Simulation summary

Formula & Space group & Method & Electron-phonon coupling parameter λel-ph \\
\hline
ZrNb₁₃N & No. 123 & linear response in PBEsol & 1.19 \\
SrCa₃Al₃Si₅ & No. 25 & linear response in r²SCAN & 0.83 \\
ScZr₆N₈ & No. 225 & linear response in r²SCAN & 0.47 \\
Nb₂B₂C & No. 166 & linear response in r²SCAN & 1.06 \\